Calculated properties

HSE06 on r2SCAN+rVV10 geometries gives an interstitial O at a 180° DW on (100) in polar orthorhombic (Pca21) Hf0.5Zr0.5O2 (with the tetragonal pattern reversed and the polar layers in register, cations ordered in planes that alternate along c, charge -2, defect at (0, 0, 0.5) of the non-polar parent's cell, one defect per 51 Å² of wall, wall moving with oxygen crossing the cation plane) (remark: not checked against measurements) a ΔE‡ for motion of the undefected domain wall, same area of wall of 0.106 eV.

LDA on r2SCAN+rVV10 geometries gives Al-for-Hf substitution at the (010)-plane 180° ferroelectric domain wall in o-phase (Pca2_1) Hf0.5Zr0.5O2 (with the tetragonal pattern kept and the polar layers in register, cations ordered in planes that alternate along c, at -1% biaxial strain across the polar axis, charge -1, defect at (0, 0, 0) of the non-polar parent's cell, one defect per 53 Å² of wall, wall moving with oxygen staying in its cation tetrahedron) (remark: not checked against measurements; may be far too low, as this method favours a form midway through the step) a ΔE‡ for motion of the undefected domain wall, same area of wall of 0.025 eV.

r2SCAN on r2SCAN+rVV10 geometries predicts that substitutional Mn on the Al site at the 180° domain wall lying in the (11-20) plane of wurtzite AlN (the armchair inversion boundary, charge -1, one defect per 107 Å² of wall, wall moving held flat) (remark: not checked against measurements) has a ΔE‡ for motion of the undefected domain wall, same area of wall of 2.048 eV.

r2SCAN+rVV10 gives Si-for-Hf substitution at the (010)-plane 180° ferroelectric domain wall in o-phase (Pca2_1) Hf0.5Zr0.5O2 (with the tetragonal pattern kept and the polar layers in register, cations ordered in planes that alternate along c, at -1% biaxial strain across the polar axis, charge 0, defect at (0, 0, 0) of the non-polar parent's cell, one defect per 53 Å² of wall, wall moving with oxygen staying in its cation tetrahedron) (remark: not checked against measurements) a ΔE‡ for motion of the undefected domain wall, same area of wall of 0.097 eV.